First-principles data

| compound | symmetry | case | functional | remark | result |
|---|---|---|---|---|---|
| MoSe₂ | - | nanosheet, +0.5% biaxial strain in its plane | DFT-PBEsol | - | strain energy 0.639 meV/atom; avg. in-plane σ2D (tension > 0) 0.707 N/m |
| beta′-AgZn | Pm3̄m | -1.5% biaxial strain in the (001) plane | DFT-PBE | doubtful | strain energy 2.208 meV/atom |
| Cs2CdSe2O6 | R-3m | -0.75% biaxial strain in the (10-10) plane | PET-OMat-S (machine-learned potential) | - | strain energy 0.420 meV/atom; average in-plane stress (tensile positive) -0.454 GPa |
| MgCd₂ZnO₄ | Amm2 | -2.4% biaxial strain in the (001) plane | MACE-MPA-0 (machine-learned potential) | - | strain energy 4.097 meV/atom; average in-plane stress (tensile positive) -1.919 GPa |
| PdPtCo2O4 | C2/m | +2% uniaxial strain along [001] | DFT-PBE | doubtful | strain energy 3.193 meV/atom |
| phenacite-type Ge₃N₄ | - | -3.6% biaxial strain in the (0001) plane, other dimensions held | PET-OMAD-S (machine-learned potential) | - | strain energy 47.01 meV/atom; average in-plane stress (tensile positive) -18.01 GPa |
| Rb2AgSbCl6 | Fm-3m | -1.2% biaxial strain in the (111) plane | PET-MAD-S 1.6 (machine-learned potential) | - | strain energy 0.915 meV/atom; average in-plane stress (tensile positive) -0.409 GPa |
| InGaAl₂Se₆ | R3 | +2% uniaxial strain along [11-20], other dimensions held | WC | - | strain energy 3.149 meV/atom; axial stress under uniaxial loading (tensile positive) 2.231 GPa |
| TiNbN₂ | P4/mmm | +2.4% biaxial strain in the (110) plane | CHGNet 0.3.0 (machine-learned potential) | - | strain energy 9.016 meV/atom; average in-plane stress (tensile positive) 5.377 GPa |
| TiSn2S6 | P-3m1 | +2.4% biaxial strain in the (0001) plane, other dimensions held | PBE+D3(BJ) | - | strain energy 11.49 meV/atom; average in-plane stress (tensile positive) 3.580 GPa |
| ordered Sn₀.₂₅Si₀.₂₅Ge₀.₅ | P3m1 | -1.6% biaxial strain in the (0001) plane | DFT (LDA) | - | strain energy 6.277 meV/atom; average in-plane stress (tensile positive) -2.604 GPa |
| B2 CoFe | - | -1% biaxial strain in the (001) plane | MEAM (force field) | - | strain energy 1.036 meV/atom; average in-plane stress (tensile positive) -1.377 GPa |
| InAl4P3As2 | R3m | +1.6% biaxial strain in the (0001) plane | GFN1-xTB (tight binding) | - | strain energy 4.617 meV/atom; average in-plane stress (tensile positive) 2.022 GPa |
| Fe₂Co₃Ni₃ | Fmmm | -1.5% uniaxial strain along [010] | EAM (force field) | - | strain energy 0.452 meV/atom; axial stress under uniaxial loading (tensile positive) -0.889 GPa |
| ordered Sn₀.₇₅Si₀.₂₅C | P4̄3m | +0.75% biaxial strain in the (001) plane | DFT-PBEsol | - | strain energy 1.212 meV/atom; average in-plane stress (tensile positive) 1.863 GPa |
| In₃PAsSb | Imm2 | -0.75% biaxial strain in the (001) plane | DFT-PBE | - | strain energy 0.949 meV/atom; average in-plane stress (tensile positive) -0.527 GPa |
| ordered In₀.₅Ga₀.₅S | P6̄m2 | +3% biaxial strain in the (0001) plane | r2SCAN+rVV10 | - | strain energy 14.89 meV/atom; average in-plane stress (tensile positive) 3.246 GPa |
| TlInBi₂F₈ | Cm | +0.5% uniaxial strain along [100] | DFT-PBE | - | strain energy -0.010 meV/atom; axial stress under uniaxial loading (tensile positive) 0.181 GPa |
| SrMg₂Bi₂ | P3̄m1 | +2.4% uniaxial strain along [11-20] | LAK | - | strain energy 3.143 meV/atom; axial stress under uniaxial loading (tensile positive) 1.285 GPa |
| Zn5S2Se2Te | I-4m2 | +3% uniaxial strain along [001] | DFT-PBEsol | - | strain energy 2.888 meV/atom; axial stress under uniaxial loading (tensile positive) 1.531 GPa |
| ordered Ge₀.₁Si₀.₉ | R3m | -1.5% biaxial strain in the (0001) plane | SevenNet-0 (machine-learned potential) | - | strain energy 5.375 meV/atom; average in-plane stress (tensile positive) -2.783 GPa |
| hexagonal-diamond Ge | - | +3% shear strain between [1-100] and [0001] | Tersoff (force field) | - | strain energy 3.394 meV/atom; τ 1.595 GPa |
| Cu₂InAlO₄ | C2/m | +3% shear strain between [001] and [010] | SevenNet-0 (machine-learned potential) | - | strain energy 2.114 meV/atom; τ 1.843 GPa |
| FeMg₃S₈ | R3̄ | -4.5% biaxial strain in the (11-20) plane, other dimensions held | DFT-PBEsol | - | strain energy 49.62 meV/atom; average in-plane stress (tensile positive) -11.48 GPa |
| ordered Si₀.₅Sn₀.₅ | P3m1 | -1% biaxial strain in the (11-20) plane | MACE-MPA-0 (machine-learned potential) | - | strain energy 1.611 meV/atom; average in-plane stress (tensile positive) -0.948 GPa |
| PdNiGeSi | Pm | +1.5% biaxial strain in the (001) plane | SevenNet-0 (machine-learned potential) | doubtful: it relaxed to a cell whose proportions differ from the given one's by over 8% | strain energy 2.445 meV/atom; average in-plane stress (tensile positive) 1.768 GPa |
| ZrPtSi | F-43m | -1.5% biaxial strain in the (001) plane, other dimensions held | DFT-PBE | - | strain energy 10.06 meV/atom; average in-plane stress (tensile positive) -5.525 GPa |
| Co₃NiSiPb | P3m1 | -1% uniaxial strain along [0001] | MACE-MPA-0 (machine-learned potential) | - | strain energy 0.058 meV/atom; axial stress under uniaxial loading (tensile positive) -0.124 GPa |
| Ni₃Sn₂Bi₂ | Cm | -3% biaxial strain in the (010) plane | MACE-MPA-0 (machine-learned potential) | - | strain energy 13.84 meV/atom; average in-plane stress (tensile positive) -4.008 GPa |
| Sn2Ge2SSe3 | Pm | -2% biaxial strain in the (001) plane | r2SCAN+rVV10 | - | strain energy 5.904 meV/atom; average in-plane stress (tensile positive) -1.887 GPa |
| BiSbSe₂Te | R3m | +2% uniaxial strain along [1-100], other dimensions held | PBE+D3(BJ) | - | strain energy 2.964 meV/atom; axial stress under uniaxial loading (tensile positive) 1.634 GPa |
| Ta3SiC4 | P-43m | +1% uniaxial strain along [001] | CHGNet 0.3.0 (machine-learned potential) | - | strain energy 0.175 meV/atom; axial stress under uniaxial loading (tensile positive) 0.353 GPa |